Simulation summary

Crystal  Symmetry  Case  Functional  Result
TaTi3Mo4  Pmm2  -  PET-OMAD-S (machine-learned potential)  lowest optical-branch frequency at the BZ center (negative for an imaginary mode) 113.6 1/cm
Zn2Si  Fm-3m  -  WC  lowest optical-branch frequency at the BZ center (negative for an imaginary mode) 175.6 1/cm
tetragonal LaZn2Si2  P4/mmm  -  PET-OMAD-S (machine-learned potential)  lowest optical-branch frequency at the BZ center (negative for an imaginary mode) 53.15 1/cm
monoclinic Zn2SrF6  C2/m  -1.2% isotropic strain within the (001) plane  GGA-PBEsol  lowest optical-branch frequency at the BZ center (negative for an imaginary mode) 72.48 1/cm; mean high-frequency relative permittivity 2.291; long-wavelength index of refraction (isotropic average) 1.513
rhombohedral ThOHBr  R-3m  keeping the ThOHCl lattice  r2SCAN+D3(BJ)  lowest optical-branch frequency at the BZ center (negative for an imaginary mode) 66.49 1/cm
Mo3Co2Ni  P-6m2  -  r²SCAN  lowest optical-branch frequency at the BZ center (negative for an imaginary mode) 65.75 1/cm
cubic Al4NbLu  F-43m  -  r²SCAN  lowest optical-branch frequency at the BZ center (negative for an imaginary mode) 135.7 1/cm
rhombohedral BiAuTe2  R-3m  -  PET-MAD-S 1.6 (machine-learned potential)  lowest optical-branch frequency at the BZ center (negative for an imaginary mode) 52.86 1/cm
tetragonal CuLa3N3  P4/mmm  -  PET-OMat-S (machine-learned potential)  lowest optical-branch frequency at the BZ center (negative for an imaginary mode) 85.12 1/cm
Ba2CN2Br2  C2/m  -1% biaxial strain in the (001) plane  GGA-PBEsol  lowest optical-branch frequency at the BZ center (negative for an imaginary mode) 60.01 1/cm; mean high-frequency relative permittivity 3.505; long-wavelength index of refraction (isotropic average) 1.872
orthorhombic AlY2Si2  Immm  -0.5% isotropic strain within the (001) plane  PET-OMAD-S (machine-learned potential)  lowest optical-branch frequency at the BZ center (negative for an imaginary mode) 129.7 1/cm
monoclinic NiCu2SiO4  P2/m  -  HSE  lowest optical-branch frequency at the BZ center (negative for an imaginary mode) 108.1 1/cm